Ga_S defect in a free-standing 2H-WS2 monolayer
functional: dielectric-dependent range-separated hybrid r²SCAN
charge state with the lowest formation energy at midgap EF: 0.00 e
highest accessible stable charge state q: 1 e
stable charge state, min.: -1 e

H adatom on free-standing monolayer 2H-MoS2
functional: dielectric-dependent range-separated hybrid r²SCAN
charge state with the lowest formation energy at midgap EF: 1 e
highest accessible stable charge state q: 1 e
stable charge state, min.: -1 e